{"compound": "wurtzite AlN", "space_group": "P63mc", "system": "Ga on Al's site next to interstitial N, charge +3, C1 symmetry, atom: the defect's N, with 1 N and 1 Al as neighbours", "method": "r²SCAN", "remark": "the structure may be metastable in r2SCAN", "Einstein frequency along the stiffest axis (all other atoms fixed) [1/cm]": 1499, "Einstein-oscillator wavenumber ν̃_E for one atom vibrating along its second-stiffest axis in an otherwise rigid lattice [1/cm]": 306, "lowest vibrational wavenumber from the single-atom partial Hessian (all other atoms frozen) [1/cm]": 286}
{"compound": "clean Si(001)-2×1", "system": "band of the antisymmetric Sn-H stretch of SnH2 bonded to Ge (one mode per cell) at the reacting site after the step SnH4(g) → SnH3* + H* (at neighbouring atoms of two dimers in one row (bare Si and bare Ge)), 2.4 nm² cell", "method": "GGA-PBEsol", "remark": "the product may have lower forms", "mean bond length ⟨r⟩ of the stretching bonds [Å]": 1.724}
{"compound": "non-crystalline In–Ga–Zn oxide with [In]:[Ga]:[Zn] = 3:1:2", "system": "In atom (bonded to 5 O; 3.85 Å from the defect) at an O vacancy (charge +2; the missing O was bonded to 4 In; nearest metals In at 2.3 Å, In at 2.4 Å, In at 2.5 Å, In at 2.6 Å and Ga at 3.5 Å)", "method": "r²SCAN", "remark": "not checked against measurements; a learned potential made the glass; without the cell's charged background, about 0.2 eV higher per unit of positive charge; with the core hole its sign may differ", "In 1s binding energy shift in the initial-state approximation, relative to the In mean in the pristine film [eV]": 0.39, "In 1s binding energy shift without final-state effects, relative to the same atom in the absence of the defect [eV]": 0.39}
{"compound": "non-crystalline In–Ga–Zn oxide with [In]:[Ga]:[Zn] = 3:1:1", "system": "O atom (bonded to 3 In and 1 Ga; 3.40 Å from the defect) at interstitial H (charge -1; as a hydroxyl; nearest metals Ga at 2.5 Å, In at 2.7 Å, Ga at 2.7 Å, In at 2.9 Å and Ga at 3.1 Å)", "method": "LAK on r2SCAN geometries", "remark": "such values missed their lab check; a learned potential made the glass; it may ionize in a larger cell; metals trap two of the electrons, and in HSE06 such forms are almost never as stable as charge +1; includes a lasting rearrangement of the glass", "¹⁷O quadrupole coupling C_Q (eQV_zz/h) [MHz]": 2.00}
{"compound": "α-cristobalite SiO2(101) with a surface fluorine density of 4.9 nm⁻²", "system": "etch step (*O)3SiF + CF3(g) → (*O)2SiF(CF3) + *O• (CF3• breaking the Si-O back bond, from the Si side), in-plane cell area of 1.63 nm²", "method": "r2SCAN+rVV10", "Si-C distance at the transition state (a bond that the reaction forms) [Å]": 1.92, "silicon–oxygen separation in the transition state for the bond that breaks [Å]": 2.17}
{"compound": "clean amorphous HfO2 after addition of HCl at 0.8 nm⁻²", "system": "recoil ejection of HfCl from the surface, single trajectory, 25.37 eV kick to the whole HfCl group along the outward normal (5 Hf-O surface bonds, Hf 2.21 Å below the topmost atom), 1.19 nm² cell at 0 K, fragment taken as the kicked atoms with the ligands they carried, less any lost on the way", "method": "r2SCAN molecular dynamics", "remark": "may be off, as the trajectory didn't conserve energy well; a learned potential made the glass", "inward force on the departing fragment at 98.8 fs [eV/Å]": -1.25, "inward force on the departing fragment at 118.3 fs [eV/Å]": 4.25, "inward force on the departing fragment at 140.8 fs [eV/Å]": 0.44, "inward force on the departing fragment at 163.3 fs [eV/Å]": 2.15, "inward force on the departing fragment at 188.8 fs [eV/Å]": 0.78, "inward force on the departing fragment at 214.3 fs [eV/Å]": 1.55}
{"compound": "bixbyite indium oxide", "space_group": "No. 206", "system": "pair made of an In vacancy and Ga incorporated on the In sublattice (VIn–GaIn), at In sites with 6 O neighbors (average 2.18 Å) and 6 O neighbors (average 2.19 Å), spin moment 1 μB in the -2 charge state and 0 μB in the -3 charge state, with the -2 charge state in a metastable structure", "method": "DD-r2SCAN + one-dimensional multiphonon theory with HSE06 coupling", "remark": "one charge is never the lowest (negative U); the host also self-traps holes; from an extrapolated curve; such values missed their lab check badly, and real capture can be far faster", "direct multiphonon hole capture cross-section at room temperature, charge state -3 [cm²]": 3.1e-17}
{"compound": "elementary step *SiH2CH3 → *SiHCH3 + *H on tetragonal-phase MoSi2(110) with mixed Mo/Si termination", "method": "harmonic transition-state theory on r2SCAN+rVV10//rev-vdW-DF2", "remark": "the same calculation in rev-vdW-DF2 missed its lab check on barriers", "log10 of the forward rate constant in s⁻¹ at 200 °C": 11.4, "log10 of the forward rate constant in s⁻¹ at 300 °C": 11.7, "log10 of the forward rate constant in s⁻¹ at 400 °C": 11.9, "common logarithm of the rate constant of the back reaction in s⁻¹ per site, at 300 °C and unit coverages": 7.4}